Calculated properties

According to PBEsol, Cu2SiO4 in I41/amd (-0.75% uniaxial deformation along [001]) (remark: doubtful) has an average lateral strain of 0.110 %. At the PBEsol level, AuGaSe2 in P4/nmm shows a DOS within ~0.2 eV of EF of 0.264 states/eV per atom.